Simulation summary

Q: What does HSE06 give for a neutral Pt vacancy (site 2 of 4) in Ca2ScPt7P3 in I-4m2 (26-atom cell)?
A: The D(E) averaged from about 0.4 eV below to about 0.4 eV above EF is 0.274 states/eV per atom.

Task: estimate the SCAN+rVV10 result for CdAg5Al10 in Imm2 (middle pair) (remark: doubtful).
Answer: D(E) averaged from about 0.4 eV below to about 0.4 eV above EF 0.361 states/eV per atom

Q: What does HSE06 give for a neutral Si-on-Ru antisite defect (Si_{Ru}) in RuMgSi4 in Fmmm (periodic cell with 24 atoms)?
A: The D(E) averaged from about 0.4 eV below to about 0.4 eV above EF is 0.292 states/eV per atom.

Q: What does HSE06 give for Mo13Ti13Si2C24 in P1 (widely separated impurity pair) (remark: doubtful: the cells may differ in a second way, such as a distortion that only some of them made, so their differences needn't come from the stated change)?
A: The D(E) averaged from about 0.4 eV below to about 0.4 eV above EF is 0.071 states/eV per atom.